Calculated properties

formula; space group; system; method; remark; result
Y4O; Pm-3m; -; BEEF-vdW; -; "Γ-point frequency of the computational cell's topmost phonon branch 248.9 cm-1; Hill-averaged Poisson ratio 0.347"
HfFe5; P2/m, no. 10; -; PET-OMat-S (machine-learned potential); -; Γ-point frequency of the computational cell's topmost phonon branch 281.2 cm-1
MgHgPb2P4; I-4; -; r2SCAN meta-GGA; -; Γ-point frequency of the computational cell's topmost phonon branch 355.3 cm-1
RhAuNi2Ge2; P4mm, no. 99; -; MACE-MPA-0 (machine-learned potential); -; Γ-point frequency of the computational cell's topmost phonon branch 278.6 cm-1
Mg2AlGa3O8; Cm; -; r2SCAN meta-GGA; -; "Γ-point frequency of the computational cell's topmost phonon branch 749.8 cm-1; mixing enthalpy with respect to Cmcm MgAl2O4 and Cmcm MgGa2O4 5.228 meV per atom"
Cs2AsNO6; Pmm2; -; r2SCAN meta-GGA; -; Γ-point frequency of the computational cell's topmost phonon branch 1383 cm-1
ordered Hf2.5Ti0.5In; C222, no. 21; -; r2SCAN meta-GGA; -; "Γ-point frequency of the computational cell's topmost phonon branch 218.7 cm-1; mixing enthalpy with respect to I4/mmm Ti3In and I4/mmm Hf3In 15.50 meV per atom"
ordered In0.75Al0.25As0.75P0.25; Pmm2, no. 25; -; r2SCAN meta-GGA; -; "Γ-point frequency of the computational cell's topmost phonon branch 370.6 cm-1; mixing enthalpy with respect to Pmm2 In3AlP4 and Pmm2 In3AlAs4 3.524 meV per atom"
Cd5ZnO6; P-4m2; -; SevenNet-l3i5 (machine-learned potential); -; Γ-point frequency of the computational cell's topmost phonon branch 535.4 cm-1
Cs2Ag2HfSeS3; P1, no. 1; -; r2SCAN meta-GGA; -; "Γ-point frequency of the computational cell's topmost phonon branch 362.4 cm-1; mixing enthalpy with respect to C222 Cs2Ag2HfSe4 and C222 Cs2Ag2HfS4 0.635 meV per atom"
ordered PtSe0.5S0.5; Fmmm, no. 69; -; optB88-vdW; -; "Γ-point frequency of the computational cell's topmost phonon branch 377.5 cm-1; mixing enthalpy with respect to P42/mmc PtS and P42/mmc PtSe 26.63 meV per atom"
GdSiO; C2/m; +1% uniaxial strain along [11-20]; DFT (PBEsol); -; "Γ-point frequency of the computational cell's topmost phonon branch 485.3 cm-1; largest on-site spin moment 6.800 μ_B; E_strain 0.868 meV per atom; uniaxial normal stress (compression negative) 1.602 GPa"
BaSrZnSeO6; F-43m, no. 216; -; HSE06 hybrid DFT; -; Γ-point frequency of the computational cell's topmost phonon branch 729.4 cm-1
TiCrSn2O8; Immm, no. 71; -; r2SCAN meta-GGA; -; "Γ-point frequency of the computational cell's topmost phonon branch 795.5 cm-1; largest on-site spin moment 1.846 μ_B"
SrNiSi3; Fmm2, no. 42; -; MACE-MPA-0 (machine-learned potential); -; Γ-point frequency of the computational cell's topmost phonon branch 331.9 cm-1
Ir4Sn3Pb5; P-43m, no. 215; -; vdW-DF3-opt1; -; Γ-point frequency of the computational cell's topmost phonon branch 152.6 cm-1
ordered Cs0.75K0.25I; Cmmm, no. 65; -; r2SCAN+D4; -; Γ-point frequency of the computational cell's topmost phonon branch 91.79 cm-1
CsRbNa2TiTe4; P2, no. 3; -; PET-MAD-S 1.6+D3(BJ) (machine-learned potential); -; "Γ-point frequency of the computational cell's topmost phonon branch 286.9 cm-1; mixing enthalpy with respect to C222 Cs2Na2TiTe4 and C222 Rb2Na2TiTe4 -0.227 meV per atom"
zinc diarsenide; P-3m1, no. 164; -; r2SCAN meta-GGA; -; Γ-point frequency of the computational cell's topmost phonon branch 199.3 cm-1
SrPtGe3; Fmm2, no. 42; -; PET-MAD-S 1.6 (machine-learned potential); -; Γ-point frequency of the computational cell's topmost phonon branch 221.2 cm-1
TiNbC; Cm, no. 8; -; DFT (PBEsol); doubtful: the cells may differ in a second way, such as a distortion that only some of them made, so their differences needn't come from the stated change; Γ-point frequency of the computational cell's topmost phonon branch 672.1 cm-1
barium platinate; P6_3mc, no. 186; -; r2SCAN meta-GGA; -; Γ-point frequency of the computational cell's topmost phonon branch 623.6 cm-1
HfZr2S6; P-31m, no. 162; -; rev-vdW-DF2; -; "Γ-point frequency of the computational cell's topmost phonon branch 320.3 cm-1; mixing enthalpy with respect to P-3m1 HfS2 and P-3m1 ZrS2 0.549 meV per atom"
CaZrN2; R-3m; -; r2SCAN meta-GGA; -; Γ-point frequency of the computational cell's topmost phonon branch 615.2 cm-1
RaAlInBr6; R3, no. 146; -; PET-MAD-S 1.6+D3(BJ) (machine-learned potential); -; "Γ-point frequency of the computational cell's topmost phonon branch 370.0 cm-1; mixing enthalpy with respect to R3 RaIn2Br6 and R3 RaAl2Br6 -9.743 meV per atom"
Cs3La3TeS5; Cm, no. 8; -; r2SCAN meta-GGA; -; "Γ-point frequency of the computational cell's topmost phonon branch 234.8 cm-1; mixing enthalpy with respect to R3m CsLaTe2 and R3m CsLaS2 16.16 meV per atom"
Lu4TeS5; Pm; -; HSE06 hybrid DFT; -; "Γ-point frequency of the computational cell's topmost phonon branch 317.9 cm-1; mixing enthalpy with respect to P21/m Lu2Te3 and P21/m Lu2S3 21.03 meV per atom"
LaSc2In2Ga; I4/mmm, no. 139; -; PET-OMat-S (machine-learned potential); -; "Γ-point frequency of the computational cell's topmost phonon branch 217.5 cm-1; mixing enthalpy with respect to P4/mmm LaSc2In3 and P4/mmm LaSc2Ga3 19.79 meV per atom"
orthorhombic perovskite lanthanum gallate; -; -; r2SCAN meta-GGA; -; Γ-point frequency of the computational cell's topmost phonon branch 707.7 cm-1
scandium chloride; R-3, no. 148; -; HSE06+D3; -; Γ-point frequency of the computational cell's topmost phonon branch 361.8 cm-1
Sc8CoIr; P-1; -; PET-OMat-S (machine-learned potential); -; "Γ-point frequency of the computational cell's topmost phonon branch 252.9 cm-1; mixing enthalpy with respect to I4/m Sc4Co and I4/m Sc4Ir 0.879 meV per atom"
anatase-type SnO2; I41/amd; -; PBE0; -; Γ-point frequency of the computational cell's topmost phonon branch 770.3 cm-1